First-principles data

Within SevenNet-0+D3(BJ) (machine-learned potential), MgZn3Si2O8 (Cm) (remark: doubtful: the cell and its end members may not have kept one structure) is found to have a formation energy referenced to the Cmc21 phases of Mg$_2$SiO$_4$ and Zn$_2$SiO$_4$ of -0.686 meV/atom.